Calculated properties

Crystal & Space group & System & Method & Remark & Result \\
\hline
lithium vanadium aluminum carbide (LiV$_2$Al$_2$C) & P6$_3$/mmc, #194 & - & r2SCAN+rVV10 & the magnetic order is undecided & total magnetic moment per atom 0.09 μB per atom \\
iron boride (Fe$_3$B$_2$) & P4/mbm, #127 & (211) face & DFT (r2SCAN) & - & specific surface energy 2.66 J/m^2 \\
gadolinium scandium sulfide (GdSc$_3$S$_6$) & P2$_1$/m, #11 & - & a learned potential, on slabs that it relaxed and DFT didn't & - & average surface energy of the equilibrium crystal shape from slabs relaxed with a machine-learned potential rather than DFT 0.90 J/m^2; fractional contribution of the dominant facet family to the Wulff surface area, using MLFF-relaxed rather than DFT-relaxed slabs 20 %; Wulff shape flatness (MLIP-relaxed slabs, no DFT relaxation) 1.1; equilibrium crystal shape (ECS) elongation from MLFF-relaxed slabs without DFT relaxation 1.1; Wulff shape sphericity (MLIP-relaxed slabs, no DFT relaxation) 0.92 \\
barium hafnium nitride (BaHf$_4$N$_6$) & P2/m, #10 & - & DFT (r2SCAN) & - & crystallographic density D$_x$ 9.36 g/cm³; energy above the convex hull of competing phases -13 meV atom⁻¹; E$_{coh}$ per atom 6.89 eV/atom \\